Calculated properties

Pd5Te2 (space group C2/m), (20-1) surface by RPBE (remark: on (20−1), next to Pd) → Ea(CH4(g) dissociative adsorption, RPBE) 1.48 eV, RPBE transition-state energy for CH4 dissociation 1.48 eV, dissociative chemisorption energy of CH4 with fragments on neighbouring sites at the RPBE level 1.15 eV
Pd5TlP(0 0 1) (space group #123) by RPBE (remark: on the Pd side of (001), next to Pd) → Ea(CH4(g) dissociative adsorption, RPBE) 1.33 eV, RPBE transition-state energy for CH4 dissociation 1.33 eV, dissociative chemisorption energy of CH4 with fragments on neighbouring sites at the RPBE level 1.04 eV
Y5AuTe4 (space group I4/m), (001) surface by RPBE (remark: on (001), C next to Y, H to Au and Y) → Ea(CH4(g) dissociative adsorption, RPBE) 1.213 eV, RPBE transition-state energy for CH4 dissociation 1.21 eV, dissociative chemisorption energy of CH4 with fragments on neighbouring sites at the RPBE level 0.32 eV
A15 Nb3Sn(1 0 0) by RPBE (remark: on (100), next to Nb) → Ea(CH4(g) dissociative adsorption, RPBE) 0.38 eV, RPBE transition-state energy for CH4 dissociation 0.38 eV, dissociative chemisorption energy of CH4 with fragments on neighbouring sites at the RPBE level -0.98 eV
MgGeAs2(1 1 0) (space group #122) by RPBE (remark: on (110), C next to Mg, H to As) → Ea(CH4(g) dissociative adsorption, RPBE) 1.944 eV, RPBE transition-state energy for CH4 dissociation 1.94 eV, dissociative chemisorption energy of CH4 with fragments on neighbouring sites at the RPBE level 1.37 eV